We ran PBE0-D3(BJ)//ωB97X-D3(BJ) on the reaction GaH3(AsH3)(g) → GaH3(g) + AsH3(g) (remark: not checked against measurements) and found that its bond dissociation energy at 0 K is 0.43 eV. We ran B2GP-PLYP-D3(BJ)//ωB97X-D3(BJ) on the gas-phase dissociation NHiPr → NiPr + H (parent molecule: isopropylaminyl radical) (remark: not checked against measurements) and found that its bond dissociation energy at 0 K is 3.57 eV. We ran ωB97M-V//ωB97X-D3(BJ) on the reaction InF2(g) → InF(g) + F(g) (remark: not checked against measurements) and found that its bond dissociation energy at 0 K is 2.55 eV. We ran ωB97M-V//ωB97X-D3(BJ) on the gas-phase dissociation PHMe2 → PMe2 + H (remark: not checked against measurements) and found that its bond dissociation energy at 0 K is 3.39 eV. When the gas-phase dissociation MnCp(NH2) → MnCp + NH2 is calculated with r2SCAN-D4//ωB97X-D3(BJ) (remark: not checked against measurements), the bond dissociation energy at 0 K is 3.08 eV. When the gas-phase dissociation Mo(C4H6)(CO)2 → Mo(CO)2 + 1,3-C4H6 (ligand: butadiene) is calculated with ωB97M-V//ωB97X-D3(BJ) (remark: not checked against measurements; a ground state's spin is unsure), the bond dissociation energy at 0 K is 2.97 eV. We ran CCSD(T)//ωB97X-D3(BJ) on the reaction CH2OH(g) → CH2(g) + OH(g) (parent molecule: hydroxymethyl radical) (remark: not checked against measurements) and found that its bond dissociation energy at 0 K is 4.49 eV. When the gas-phase dissociation P(OEt)2 → P(OEt) + OEt is calculated with PBE0-D3(BJ)//ωB97X-D3(BJ) (remark: not checked against measurements; a structure keeps a stray imaginary mode), the bond dissociation energy at 0 K is 3.40 eV. We ran ωB97M-V//ωB97X-D3(BJ) on the gas-phase dissociation IrCp(N2) → IrCp + N2 (remark: not checked against measurements) and found that its bond dissociation energy at 0 K is 1.37 eV. We ran CCSD(T)//ωB97X-D3(BJ) on the gas-phase dissociation GaMe2(iPr) → GaMe(iPr) + CH3 (remark: not checked against measurements) and found that its bond dissociation energy at 0 K is 3.24 eV. When the reaction CHFBr2(g) → CHFBr(g) + Br(g) is calculated with B2GP-PLYP-D3(BJ)//ωB97X-D3(BJ) (remark: not checked against measurements), the bond dissociation energy at 0 K is 2.69 eV. When the gas-phase dissociation PF3 → PF2 + F is calculated with B2GP-PLYP-D3(BJ)//ωB97X-D3(BJ) (remark: not checked against measurements), the bond dissociation energy at 0 K is 5.52 eV. We ran B2GP-PLYP-D3(BJ)//ωB97X-D3(BJ) on the gas-phase dissociation ZnH(OtBu) → Zn(OtBu) + H (remark: not checked against measurements) and found that its bond dissociation energy at 0 K is 3.36 eV. When the reaction MnOCl(g) → MnO(g) + Cl(g) is calculated with CCSD(T)//ωB97X-D3(BJ) (remark: not checked against measurements), the bond dissociation energy at 0 K is 3.72 eV. We ran B2GP-PLYP-D3(BJ)//ωB97X-D3(BJ) on the gas-phase dissociation GeHBr → GeH + Br (remark: not checked against measurements) and found that its bond dissociation energy at 0 K is 3.45 eV. When the gas-phase dissociation InHMeCl → InHMe + Cl is calculated with ωB97M-V//ωB97X-D3(BJ) (remark: not checked against measurements), the bond dissociation energy at 0 K is 4.29 eV.